## a-InGaZnO₄ cooled at a rate of 3 × 10¹² K/s, Zn atom (bonded to 4 O; to 5 O without the defect; 2.52 Å from the defect) at an O vacancy (charge 0; the missing O was bonded to 1 In, 1 Ga and 2 Zn; nearest metals Ga at 1.6 Å, Zn at 1.9 Å, Zn at 2.5 Å, In at 2.5 Å and Ga at 3.5 Å)
LAK on r2SCAN geometries results
remark: such values missed their lab check; a learned potential made the glass
⁶⁷Zn quadrupole coupling constant (C_Q): -30.7 MHz